Formula; Space group; Case; lab value; Functional; Remark; Result
orthorhombic palladium nickel silicide PdNiSi2 (010); Pmc21; d_slab = 11.7 Å; -; DFT (PBE); -; electronic density of states near the Fermi level (within about 0.2 eV) 0.457 states/eV per atom
SiGe3H; -; sheet, with Br for the outermost H; -; vdW-DF; -; calculated band gap 0.37 eV
cubic ZrNi5 intermetallic; F-43m; Co substituting for Ni (Co(Ni)) (16-fold site), 1-in-20 replacement; -; DFT-LDA; -; "a-axis lattice constant 6.542 Å; mean dopant–neighbour distance over the 16 closest atoms 2.740 Å; relative change in volume per atom 0.106 %"
L11 NiCu; R-3m; neutral Ni vacancy, 32-atom cell; -; DFT (PBEsol); -; largest on-site spin moment 0.183 Bohr magnetons
rhombohedral cadmium aluminum chromium sulfide Cd2AlCr3S8; R-3m; -; -; r2SCAN+rVV10; -; V/N 19.2 Å³ per atom
TiMoAl6; C2/m; (010) surface, 5.7 Å film; -; DFT (PBE); -; electronic density of states near the Fermi level (within about 0.2 eV) 0.638 states/eV per atom
orthorhombic tin zinc oxide Sn3ZnO4; Pmm2; F substituting for O (F(O)) (next to 2 Zn), 1-in-16 replacement; -; DFT-LDA; doubtful: it includes the strain energy of another functional's geometry; substitutional energy -0.15 eV
Mo3Se4S2; -; two-dimensional (2D) nanosheet; -; HSE06 hybrid DFT; -; electron affinity (EA) 3.91 eV
tetragonal lithium lanthanum antimonide LiLaSb2; P4/nmm; Ca substituting for La (Ca(La)), 1-in-8 replacement; -; DFT (PBEsol); -; "a-axis lattice constant 4.342 Å; c lattice constant 10.82 Å; mean dopant–neighbour distance over the 12 closest atoms 3.390 Å; relative change in volume per atom -0.665 %"
rhombohedral K2Sn2O3; R-3m; -; -; HSE06 hybrid DFT; -; "calculated width of the largest electronic gap close to EF 2.131 eV; calculated E_LUMO − E_HOMO 2.131 eV"
rhombohedral Bi4Te2Se; R-3m; -; -; SevenNet-0 (machine-learned potential); -; ΔEf -0.23 eV atom⁻¹
monoclinic Pt4GeSi (010); C2/m; d_slab = 6.0 Å; -; DFT (PBE); -; γ_surf 1.33 J/m^2
tetragonal BaLi2GeS4; I-42m; -; a = 6.638, c = 8.033 Å (tetragonal); r2SCAN meta-GGA; -; "a-axis lattice constant 6.666 Å; c lattice constant 8.142 Å"
trigonal GaAlAsSb (11-20); P3m1; d_slab = 4.2 Å; -; PBE+D3; doubtful: it includes the strain energy of another functional's geometry; γ_surf 0.57 J/m^2
molybdenum selenide MoSe2; -; vanadium substituting for Mo in a sheet, 25% V doping; -; DFT-LDA; -; workfunction 5.52 eV
orthorhombic titanium silicide TiSi (100); Cmmm; d_slab = 5.4 Å; -; DFT-LDA; doubtful: it includes the strain energy of another functional's geometry; γ_surf 1.97 J/m^2
monoclinic indium bismuth scandium telluride InBiSc2Te6; Pm; -; -; PET-MAD-S 1.6+D3(BJ) (machine-learned potential); -; "isotropic shear modulus μ (Hill approximation) 18.84 GPa; Hill-averaged Young's modulus 47.71 GPa; highest Gamma-point phonon wavenumber of the calculated cell 232.1 1/cm; ν_VRH 0.266"
YSi2TaO8; I-4; -; -; DFT (PBEsol); -; "density ρ 6.354 g/cm³; mean nearest-neighbour (NN) spacing 1.741 Å; a-axis lattice constant 4.737 Å; c lattice constant 10.58 Å; mean Si–neighbor distance (4 nearest neighbors) 1.661 Å"
monoclinic titanium tantalum oxide TiTaO4; P21/c; -; -; DFT (PBE); -; V/N 11.5 Å³ per atom
Sn3Ge; C2/c; (001) surface, 7.9 Å film; -; WC; -; workfunction 4.09 eV
SiS2-type BeCl2; -; Se substituting for Cl (Se(Cl)), 25% Se doping; -; r2SCAN+D3(BJ); -; "a-axis lattice constant 5.031 Å; unit cell dimension b 10.12 Å; c lattice constant 5.263 Å; mean dopant–neighbour distance over the 2 closest atoms 2.207 Å; relative change in volume per atom 2.837 %"
monoclinic Be2Ge2As3P; Pm; -; -; DFT (PBE); -; ΔEf -0.15 eV atom⁻¹
hexagonal indium gallium aluminum arsenide InGaAlAs3 (10-10); P63mc; d_slab = 7.1 Å; -; DFT-LDA; -; electron affinity (EA) 4.07 eV
Pd5TlAs; P4/mmm; neutral Tl vacancy, 28-atom cell; -; DFT (PBEsol); -; electronic density of states near the Fermi level (within about 0.4 eV) 0.340 states/eV per atom